Calculated properties

| formula | symmetry | method | computed band gap [eV] |
|---|---|---|---|
| ScRhSi3 | Cmmm | DFT (r2SCAN) | 0.00 |